With r2SCAN+U, we obtain for Co3O2F4 in P-1, no. 2 a cell volume per atom of 11.0 Å³ per atom.